a-SiO₂/a-InGaZnO₄ interface with a nearby oxygen vacancy, 0.8 Å into the amorphous InGaZnO4 from interface 1; DFT-r2SCAN (remark: one site in one model; one charge is only metastable; the glass itself may hold the carrier; includes a wider rearrangement of the stack; an unsure charge correction; a lower structure may be missing; the same calculation in HSE06 missed its lab check); thermodynamic charge-state transition energy (+2/0) measured from the valence band top of amorphous InGaZnO₄: 2.26 eV